DFT results

NbGaCa₂O₆ (I4/m) by MACE-MPA-0+D3(BJ) (machine-learned potential) (remark: without LO-TO splitting) => highest optical phonon frequency at Γ 810 cm⁻¹
Al₆TeO₁₂ (R-3) by PBEsol => ΔH_f -2.57 eV atom⁻¹
LaAlGe (P-6m2) by MS1 => DOS within ~0.2 eV of E_F 0.181 states/eV per atom
Cs₂SN₂ (R-3m) by HSE06 => calculated direct band gap 2.309 eV
Ta₄Ti₄SiGe₃ (Amm2), +2.4% biaxial strain in the (100) plane by optB88-vdW => DOS within ~0.4 eV of E_F 0.645 states/eV per atom
Fe₆Mo₂CrSi₃ (Immm) by HSE06 => ΔH_f 0.30 eV atom⁻¹
RuSnGe (F-43m) by PBEsol => bulk modulus B 130 GPa
GeSi₅C₆ (C222) by PBEsol => cell volume per atom 10.6 Å³/atom